Crystal & Symmetry & System & Method & Result & experiment \\
\hline
RbSr2AsI2 & Pmmn & - & r2SCAN & cell volume per atom 39.9 Å3/atom & - \\
Mo2SnO5 & #14 & - & r2SCAN+rVV10 & cell volume per atom 12.9 Å3/atom & - \\
CoNbAs & #62 & - & r2SCAN & density 9.01 g/cm³; E_compound − E_competing phases 32 meV per atom; cohesive energy Ec 5.17 eV per atom; N(EF) 0.40 per eV per atom & - \\
Fe7W3Si2 & #156 & - & r2SCAN & cell volume per atom 12.4 Å3/atom & - \\
rhodium sesquioxide(II) & - & non-spin-polarized & r2SCAN+rVV10 & density 8.38 g/cm³; cohesive energy Ec 4.98 eV per atom & Rh2O3 (II, orthorhombic Pbna, Pbcn): density 8.36 g/cm³ (298 K, X-ray density) \\
CsPO3 & P212121 & start: r²SCAN & GW (G0W0 from r2SCAN) & computed VBM–CBM gap 8.93 eV & - \\
Nb2RuO7 & #14 & - & r2SCAN+rVV10 & formation energy -2.40 eV per atom & - \\
Ti2Ni3As4 & C2/m & - & r2SCAN+rVV10 & density 6.94 g/cm³; E_compound − E_competing phases 65 meV per atom; cohesive energy Ec 4.71 eV per atom; N(EF) 0.55 per eV per atom & - \\